Calculated properties

* NaBaP (space group #189): PBE+D3(BJ) E_f -0.83 eV atom⁻¹
* ReWMo2P4I4 (space group #6): r2SCAN+D3(BJ) E_f -0.02 eV atom⁻¹
* TaWMoAs2P (space group #8): r2SCAN (remark: doubtful: it includes the strain energy of another functional's geometry) E_f -0.39 eV atom⁻¹
* Ga8TeSe3S4, ultrathin sheet: LDA (remark: doubtful: it includes the strain energy of another functional's geometry) E_f -0.55 eV atom⁻¹
* ZrTiNbN3 (space group Imm2): rev-vdW-DF2 (remark: doubtful: it includes the strain energy of another functional's geometry) E_f -1.70 eV atom⁻¹
* Hg2Mg3Zn3S4Se4 (space group #1): PBE E_f -0.80 eV atom⁻¹
* Nb2Cd3Sb3P (space group R3m): PET-OMAD-S (machine-learned potential) E_f 0.13 eV atom⁻¹
* Li4H3O3Cl (space group #11): PBE E_f -1.64 eV atom⁻¹
* IrPtAu2 (space group #187): SevenNet-0 (machine-learned potential) E_f 0.22 eV atom⁻¹
* TiNbGe2 (space group #65): PBE (remark: doubtful: it includes the strain energy of another functional's geometry) E_f -0.31 eV atom⁻¹
* GeSSe (space group P3m1), sheet, 1 layer: PBEsol+D3(BJ) (remark: doubtful: it includes the strain energy of another functional's geometry) E_f -0.15 eV atom⁻¹
* HfVSe4 (space group #10): PET-OMat-S (machine-learned potential) (remark: doubtful: it includes the strain energy of another functional's geometry) E_f -0.94 eV atom⁻¹
* 2H-SiC (space group P63mc): PET-OMAD-S (machine-learned potential) E_f -0.27 eV atom⁻¹; vs experiment: SiC (β, cubic, F-43m): formation enthalpy -65.3 kJ/mol (298 K)
* SnGe4C (space group P3m1): PBE E_f 0.52 eV atom⁻¹
* claudetite (As2O3) (space group #14): rSCAN (remark: doubtful: it includes the strain energy of another functional's geometry) E_f -1.30 eV atom⁻¹; vs experiment: formation enthalpy -313 kcal/mol for As4O6 (monoclinic, 298 K)
* ReMoS2Se2 (space group C2/m): PET-OMAD-S (machine-learned potential) (remark: doubtful: it includes the strain energy of another functional's geometry) E_f -0.56 eV atom⁻¹